diamond cubic Si, Nb at an interstitial site (Nbᵢ), charge +2, spin 3/2, about Td symmetry, nucleus: Si with 4 Si at 2.35 to 2.36 Å, 4.54 Å from the atom with the most spin, mean of 12 alike by PBEsol on HSE06 geometries (remark: sensitive to the k-mesh) => Voronoi spin population of the atom 0.012 electrons
monoclinic HfO₂, O monovacancy (V_O), charge -2, spin 1, on the O site with 4 Hf at a mean 2.20 Å, about C1 symmetry, nucleus: Hf with 6 O at 2.06 to 2.28 Å, 3.86 Å from the atom with the most spin by DD-PBE0 on HSE06 geometries (remark: the ground state is unsure) => Voronoi spin population of the atom 0.168 electrons
beta-SiC, B-for-C substitution (B_C), 3C polytype, charge 0, spin 1/2, about C1 symmetry, nucleus: C with 4 Si at 1.88 to 1.90 Å, 3.12 Å from the atom with the most spin by r2SCAN on HSE06 geometries => Voronoi spin population of the atom 0.059 electrons